DFT results

Crystal, Space group, Theory, Shear modulus [GPa], Modulus of elasticity in tension [GPa]
Ag8Al, "I4/mmm, #139", r2SCAN meta-GGA, 30, 83